{"formula": "Bi2O9Se3", "sg": "P21/c", "xc": "DFT-r2SCAN", "highest polar longitudinal frequency [cm-1]": 822}
{"formula": "Ba2FeO6Sc", "sg": "Fm-3m", "xc": "r2SCAN+U and HSE06", "highest polar longitudinal frequency [cm-1]": 658}
{"formula": "Ag2NiMnO4", "sg": "P2/m", "xc": "r2SCAN+U and PBEsol+U", "highest polar longitudinal frequency [cm-1]": 660}
{"formula": "O9Rb2Si3Sn", "sg": "P63/m", "xc": "DFT-r2SCAN", "highest polar longitudinal frequency [cm-1]": 1139}
{"formula": "Dy2O2Te", "sg": "I4/mmm", "xc": "DFT-r2SCAN", "highest polar longitudinal frequency [cm-1]": 559}
{"formula": "demartinite (F6K2Si)", "xc": "DFT-r2SCAN", "highest polar longitudinal frequency [cm-1]": 802}
{"formula": "post-perovskite Fe2O3", "xc": "r2SCAN+U and HSE06", "highest polar longitudinal frequency [cm-1]": 663}
{"formula": "strontium vanadate chlorapatite (ClO12Sr5V3)", "xc": "DFT-r2SCAN", "highest polar longitudinal frequency [cm-1]": 913}